Computed values

r²SCAN+rVV10 predicts that Li2AgSn2 [I41/amd] has a modulus of elasticity in shear of 24 GPa and an elastic modulus (E) of 61 GPa.
r2SCAN predicts that B2 ScAg [Pm-3m] has a modulus of elasticity in shear of 34 GPa and an elastic modulus (E) of 90 GPa.
r²SCAN+rVV10 predicts that CuSbTe [C2/m] has a modulus of elasticity in shear of 20 GPa and an elastic modulus (E) of 53 GPa.
r2SCAN predicts that Nb3Ge2 [#127] has a modulus of elasticity in shear of 97 GPa and an elastic modulus (E) of 249 GPa.
r2SCAN gives LaRh6Sb4 [#187] a modulus of elasticity in shear of 50 GPa and an elastic modulus (E) of 137 GPa.
r²SCAN+rVV10 gives TiNiSi-type LaPdSn a modulus of elasticity in shear of 30 GPa and an elastic modulus (E) of 80 GPa.
r²SCAN+rVV10 gives Cu2C3S3 [#2] a modulus of elasticity in shear of 25 GPa and an elastic modulus (E) of 66 GPa.
r2SCAN predicts that Ti3ZnB4 [#47] has a modulus of elasticity in shear of 184 GPa and an elastic modulus (E) of 423 GPa.
r²SCAN+U gives Fe7Al(PO4)8 [#1] a modulus of elasticity in shear of 13 GPa and an elastic modulus (E) of 24 GPa.
r2SCAN predicts that HfNbSb [#139] has a modulus of elasticity in shear of 37 GPa and an elastic modulus (E) of 103 GPa.
r2SCAN gives SrTi2Bi2O [#123] a modulus of elasticity in shear of 28 GPa and an elastic modulus (E) of 74 GPa.
r2SCAN predicts that La6UO12 [#148] has a modulus of elasticity in shear of 53 GPa and an elastic modulus (E) of 140 GPa.
r2SCAN gives Ga14AlWO24 [#1] a modulus of elasticity in shear of 76 GPa and an elastic modulus (E) of 199 GPa.
r²SCAN+rVV10 predicts that hexagonal GeSb2Te4 [R-3m] has a modulus of elasticity in shear of 24 GPa and an elastic modulus (E) of 59 GPa.
r2SCAN gives Ba6PtTi5O18 [#156] a modulus of elasticity in shear of 73 GPa and an elastic modulus (E) of 185 GPa.
r2SCAN gives Sm2PdO4 [#139] a modulus of elasticity in shear of 58 GPa and an elastic modulus (E) of 155 GPa.
r2SCAN predicts that Li7Mo12S16 [#1] has a modulus of elasticity in shear of 32 GPa and an elastic modulus (E) of 82 GPa.
r2SCAN gives Ga2AlTe3 [#12] a modulus of elasticity in shear of 10 GPa and an elastic modulus (E) of 24 GPa.
r2SCAN predicts that Y11TaF36 [C2] has a modulus of elasticity in shear of 56 GPa and an elastic modulus (E) of 147 GPa.
r2SCAN gives Li3HoP2 [#164] a modulus of elasticity in shear of 58 GPa and an elastic modulus (E) of 135 GPa.
r2SCAN predicts that ZrPtGe2 [#129] has a modulus of elasticity in shear of 75 GPa and an elastic modulus (E) of 190 GPa.
r²SCAN+rVV10 gives SrCa4O5 [#12] a modulus of elasticity in shear of 77 GPa and an elastic modulus (E) of 188 GPa.
r2SCAN gives SrGa2 [#191] a modulus of elasticity in shear of 37 GPa and an elastic modulus (E) of 88 GPa.
r²SCAN+D4 predicts that Si2Te [#63] has a modulus of elasticity in shear of 21 GPa and an elastic modulus (E) of 52 GPa.
r2SCAN gives Li24Nb7MoO32 [#8] a modulus of elasticity in shear of 64 GPa and an elastic modulus (E) of 159 GPa.
r2SCAN predicts that BaO2·8H2O [#15] has a modulus of elasticity in shear of 13 GPa and an elastic modulus (E) of 34 GPa.
r²SCAN+rVV10 gives Hf2Te [#12] a modulus of elasticity in shear of 44 GPa and an elastic modulus (E) of 113 GPa.
r²SCAN+rVV10 gives γ-Ca2SiO4 [Pnma] a modulus of elasticity in shear of 53 GPa and an elastic modulus (E) of 136 GPa. In experiments on Ca2SiO4 (phase not stated), the Young's modulus is 140 GPa.
r²SCAN+rVV10 predicts that Ba3Nb4O12 [#229] has a modulus of elasticity in shear of 117 GPa and an elastic modulus (E) of 292 GPa.
r2SCAN gives HfTa11Si24 [#5] a modulus of elasticity in shear of 151 GPa and an elastic modulus (E) of 359 GPa.
r²SCAN+rVV10 gives CdSb2 [#98] a modulus of elasticity in shear of 16 GPa and an elastic modulus (E) of 42 GPa.
r²SCAN+rVV10 gives CaMnI4 [C2/m] a modulus of elasticity in shear of 9 GPa and an elastic modulus (E) of 23 GPa.